Calculated properties

Calculations on a (1 1 0) slab of Mg-Ag-In compound Mg5AgIn4 in P4/mmm, No. 123 (slab thickness = 6.9 Å) with r2SCAN+SOC yield an E_vac − EF of 3.98 eV.
With DFT-r2SCAN, we obtain for a (10-11) slab of V-Co compound V5Co8 in R-3m, No. 166 (slab thickness = 7.8 Å) (remark: doubtful) an E_vac − EF of 4.29 eV.
With DFT (LDA), we obtain for a (1 0 0) slab of Ir-Pd-Zn-Sn compound IrPdZnSn in I-4m2, No. 119 (slab thickness = 6.2 Å) an E_vac − EF of 4.52 eV.
With DFT-HSE06, we obtain for a (1 0 1) slab of Ti-Pt-Zn compound Ti4Pt5Zn in P4/mmm, No. 123 (slab thickness = 11.1 Å) an E_vac − EF of 4.13 eV.
Calculations on a sheet of SnTiNb2S8 in C2 (1 layer) with rVV10 yield an E_vac − EF of 5.64 eV.
With WC, we obtain for a (0001) film of AuCu2Sn4 (about 9 Å thick (on the ordered crystal's own axes)) an E_vac − EF of 4.35 eV.
With rVV10, we obtain for a thin (10-10)-oriented layer of cesium molybdenum telluride CsMo3Te3 (with a thickness of about 9 Å) (remark: doubtful) an E_vac − EF of 2.98 eV.
With HSEsol, we obtain for a (1 1 0) slab of Hf-Ir-Co-In compound HfIrCoIn in F-43m, No. 216 (slab thickness = 6.7 Å) (remark: doubtful) an E_vac − EF of 4.43 eV.
With GAM, we obtain for the (11-20) surface of BaCaAg2Zn2 in P-3m1 (7.0 Å film) an E_vac − EF of 3.03 eV.
With DFT-PBEsol, we obtain for the (11-20) surface of Au2SnSb in R-3m (8.1 Å film) an E_vac − EF of 4.56 eV.
With DFT-PBEsol, we obtain for a (0001) slab of iron rhodium silicide FeRh4Si2 in R-3m, No. 166 (slab thickness = 13.3 Å) an E_vac − EF of 4.44 eV.
Calculations on a (10-11) film of SrZn2 (about 14 Å thick, with Eu for the outermost Sr) with HISS yield an E_vac − EF of 2.78 eV.
With r2SCAN+rVV10, we obtain for a (0 1 0) slab of Sc2ZrNiAu2Al3 in Amm2, No. 38 (slab thickness = 12.5 Å) an E_vac − EF of 3.87 eV.
Calculations on a (0 0 1) slab of Sc-Fe-Bi compound Sc4FeBi in C2/c, No. 15 (slab thickness = 5.2 Å) with DFT-r2SCAN yield an E_vac − EF of 3.13 eV.
With r2SCAN+SOC, we obtain for a (0 1 0) slab of yttrium platinum selenide Y7Pt2Se2 in Imm2, No. 44 (slab thickness = 22.6 Å) an E_vac − EF of 3.54 eV.
With DFT-PBEsol, we obtain for the (100) surface of InSn3 in I4/mmm (9.3 Å film) an E_vac − EF of 4.03 eV.
With DFT-PBEsol, we obtain for a (1 0 0) slab of Rh-Pd compound RhPd3 in I4/mmm, No. 139 (slab thickness = 7.7 Å) an E_vac − EF of 5.25 eV.
With DFT-PBEsol, we obtain for a (10-10) slab of Y-Ni-Cu-Ga compound YNi2CuGa4 in R-3m, No. 166 (slab thickness = 5.8 Å) (remark: doubtful: the cells may differ in a second way, such as a distortion that only some of them made, so their differences needn't come from the stated change) an E_vac − EF of 4.15 eV.
With DFT (LDA), we obtain for the (110) surface of Zr2Pt3Si4 in Cmce (7.6 Å film) an E_vac − EF of 4.59 eV.
Calculations on an ultrathin sheet of Cu2Sb2S5 with N12 yield an E_vac − EF of 5.75 eV.
With DFT-PBEsol, we obtain for a (10-11) slab of V-Fe compound V6Fe7 in R-3m, No. 166 (slab thickness = 11.8 Å) (remark: doubtful) an E_vac − EF of 4.28 eV.
Calculations on a (11-20) slab of ytterbium aluminum silicide YbAl2Si2 in P-3m1, No. 164 (slab thickness = 16.5 Å) with DFT-r2SCAN yield an E_vac − EF of 3.86 eV.
With DFT (LDA), we obtain for a (1 1 0) slab of Ni-Cu compound NiCu3 in P4/mmm, No. 123 (slab thickness = 7.1 Å) an E_vac − EF of 5.02 eV.
Calculations on the (0001) surface of Rh in R-3m (19.6 Å film) with DFT-PBEsol yield an E_vac − EF of 5.23 eV. As measured, Rh (Fm-3m) has a work function of 4.58 eV (carefully out-gassed surface, thermionic emission).
With HISS, we obtain for a thin (100)-oriented layer of Ru-Cu-Al compound RuCuAl4 (≈12 Å thick, Al → Ga substitution at the outermost Al sites) an E_vac − EF of 4.36 eV.
With WC, we obtain for a (1 0 0) slab of ordered Ta0.125Nb0.875 in I4/mmm, No. 139 (slab thickness = 11.6 Å) an E_vac − EF of 4.29 eV.
Calculations on a (0 0 1) slab of In-Sn compound InSn2 in I4/mmm, No. 139 (slab thickness = 22.1 Å) with r2SCAN+rVV10+SOC yield an E_vac − EF of 4.18 eV.
Calculations on the (010) surface of Cr3C in Pnma (16.5 Å film) with DFT-PBEsol yield an E_vac − EF of 4.21 eV.
With AM05, we obtain for a (11-20) slab of Ba-Sr-Au compound Ba5Sr2Au2 in P-3m1, No. 164 (slab thickness = 6.7 Å) an E_vac − EF of 0.97 eV.
With sX-LDA, we obtain for a (0 0 1) slab of cubic barium silicide (slab thickness = 8.3 Å) (remark: doubtful: the k-mesh, or the interpolation on it, may be too coarse) an E_vac − EF of 3.27 eV.
With DFT-r2SCAN, we obtain for a (0 0 1) slab of indium telluride In3Te in Pnma, No. 62 (slab thickness = 12.9 Å) an E_vac − EF of 3.98 eV.
With DFT-r2SCAN, we obtain for the (10-10) surface of TiNi3Zn2 in P-3m1 (3.5 Å film) an E_vac − EF of 3.72 eV.